Calculated properties

Conduction electrons in MgSn(PO4)2 (C2/m) was studied in r2SCAN + SOC, where its maximum power factor divided by relaxation time at 300 K equals 3.1 ×10¹⁰ W/(m K² s), its maximum power factor divided by relaxation time at 600 K equals 8.4 ×10¹⁰ W/(m K² s) and its maximum power factor divided by relaxation time at 900 K equals 15 ×10¹⁰ W/(m K² s).
Conduction electrons in ordered ZnGe0.5Si0.5As2 (I-4) was studied in HSE06 + SOC, where its maximum PF/τ at 300 K with a Seebeck coefficient of at least 100 μV/K in magnitude equals 4.7 ×10¹⁰ W/(m K² s) and its maximum PF/τ at 600 K with a Seebeck coefficient of at least 100 μV/K in magnitude equals 26 ×10¹⁰ W/(m K² s).
Conduction electrons in Ca3(AsO4)2 (R-3m) was studied in r2SCAN + SOC, where its maximum power factor divided by relaxation time at 300 K equals 2.8 ×10¹⁰ W/(m K² s), its maximum power factor divided by relaxation time at 600 K equals 7.6 ×10¹⁰ W/(m K² s) and its maximum power factor divided by relaxation time at 900 K equals 13 ×10¹⁰ W/(m K² s).
Within HSE06 + SOC, conduction electrons in CuPt-ordered In0.5Ga0.5P is found to have a maximum PF/τ at 300 K with a Seebeck coefficient of at least 100 μV/K in magnitude of 1.4 ×10¹⁰ W/(m K² s) and a maximum PF/τ at 600 K with a Seebeck coefficient of at least 100 μV/K in magnitude of 4.4 ×10¹⁰ W/(m K² s).
Hole transport in CoPSe (Pbca) was studied in r2SCAN + SOC (remark: The undoped crystal's own electrons and holes change the coefficient by 10 μV/K or more up to 10¹⁹ per cm³ at 900 K, and the second set's often at heavier doping and lower temperature too. Those values hang on the gap, and on giving electrons and holes the same relaxation time. r2SCAN usually makes a gap too narrow. HSE06 gives these bands a gap of 1.45 eV), where its maximum power factor divided by relaxation time at 300 K equals 11 ×10¹⁰ W/(m K² s), its maximum power factor divided by relaxation time at 600 K equals 26 ×10¹⁰ W/(m K² s) and its maximum power factor divided by relaxation time at 900 K equals 37 ×10¹⁰ W/(m K² s).
Conduction electrons in InSbTe3 (P21/m) was studied in r2SCAN + SOC (remark: The undoped crystal's own electrons and holes change the coefficient by 10 μV/K or more up to 10²⁰ per cm³ at 300 K, up to 10²⁰ at 600 K and up to 10²⁰ at 900 K, and the second set's often at heavier doping and lower temperature too. Those values hang on the overlap, and on giving electrons and holes the same relaxation time. r2SCAN can close a real gap. HSE06 gives these bands no gap), where its maximum power factor divided by relaxation time at 300 K equals 10 ×10¹⁰ W/(m K² s), its maximum power factor divided by relaxation time at 600 K equals 30 ×10¹⁰ W/(m K² s) and its maximum power factor divided by relaxation time at 900 K equals 45 ×10¹⁰ W/(m K² s).
Within r2SCAN + SOC, conduction electrons in monazite-type SrCrO4 (remark: The electrons are so heavy that they may hop rather than move in bands, which the calculation assumes) is found to have a maximum power factor divided by relaxation time at 300 K of 14 ×10¹⁰ W/(m K² s), a maximum power factor divided by relaxation time at 600 K of 14 ×10¹⁰ W/(m K² s) and a maximum power factor divided by relaxation time at 900 K of 12 ×10¹⁰ W/(m K² s).
Within HSE06 + SOC, conduction electrons in CrO3 (Ama2) (remark: The electrons are so heavy that they may hop rather than move in bands, which the calculation assumes) is found to have a maximum power factor divided by relaxation time at 300 K of 16 ×10¹⁰ W/(m K² s), a maximum power factor divided by relaxation time at 600 K of 22 ×10¹⁰ W/(m K² s) and a maximum power factor divided by relaxation time at 900 K of 23 ×10¹⁰ W/(m K² s).